HSE06 hybrid DFT gives TiGeP2O (Cc) (remark: without LO-TO splitting) an ω_max(Γ) of 771 cm⁻¹. rigid-ion Morse (force field) predicts that BaSrZn4O6 (C2/m) has a G_VRH of 55.88 GPa, an E_VRH of 145.3 GPa, a largest normal-mode wavenumber at the simulation cell's Brillouin-zone center of 693.0 cm⁻¹, a mixing enthalpy with respect to Immm SrZn2O3 and Immm BaZn2O3 of 10.97 meV per atom, a Hill-averaged Poisson ratio of 0.300 and a polycrystalline longitudinal sound velocity of 5.519 km s⁻¹. r2SCAN meta-GGA predicts that monoclinic CsCaInBr2Cl4 (C2) has a mass density of 2.943 g/cm3, a mean nearest-neighbor separation of 2.700 Å, a unit cell dimension a of 7.099 Å, a length of lattice vector b of 11.98 Å, a lattice parameter c of 7.830 Å and a conventional unit cell angle β of 93.37 degrees. GW (G0W0 from r²SCAN) gives Cs5AgBr4 (I4/mmm) a calculated lowest direct band-gap energy E_dir of 3.634 eV.